Calculated properties

We ran rVV10 on monoclinic TaNb2VS10 (Pm, No. 6) (remark: doubtful: the cell and its end members may not have kept one structure) and found that its mixing enthalpy with respect to Pm Nb3VS10 and Pm Ta3VS10 is 0.187 meV/atom.
We ran HSE06+D3 on monoclinic Ta2NbVS10 (Pm, No. 6) and found that its mixing enthalpy with respect to Pm Nb3VS10 and Pm Ta3VS10 is -0.295 meV/atom.